Simulation summary

| compound | symmetry | system | theory | remark | result |
|---|---|---|---|---|---|
| ordered In0.25Ga0.25Al0.5N | P-42m | under +2.25% shear between [110] and [001] | PBEsol | - | directionally averaged hole effective mass (harmonic mean) 0.483 mₑ; energy difference ΔE with respect to the unstrained lattice 2.452 meV per atom; tangential stress 2.971 GPa |
| fluorite-type MgF2 | - | -1% strain applied along the [110] axis | vdW-DF-cx | doubtful | directionally averaged hole effective mass (harmonic mean) 2.071 mₑ |
| PbTeO3 | P2_1/m | - | r²SCAN | - | directionally averaged hole effective mass (harmonic mean) 1.938 mₑ |
| HfGeO4 | Cmmm | -1% biaxial strain in the (001) plane | LAK | - | directionally averaged hole effective mass (harmonic mean) 1.677 mₑ; energy difference ΔE with respect to the unstrained lattice 3.843 meV per atom; avg. in-plane stress (+ = tension) -4.516 GPa |
| ordered AlAs0.25Sb0.75 | Cm | - | RPBE | - | directionally averaged hole effective mass (harmonic mean) 0.202 mₑ |
| ordered InSe0.75S0.25 | P3m1 | - | PBE+D3(BJ) | - | directionally averaged hole effective mass (harmonic mean) 0.130 mₑ |
| In2GaAlO6 | Cm | +4.5% biaxial strain in the (001) plane, other dimensions held | PBEsol | - | directionally averaged hole effective mass (harmonic mean) 3.617 mₑ; energy difference ΔE with respect to the unstrained lattice 41.54 meV per atom; avg. in-plane stress (+ = tension) 11.45 GPa |
| BaSrTi2O6 | P4/mmm | - | PBEsol | doubtful | directionally averaged hole effective mass (harmonic mean) 1.127 mₑ |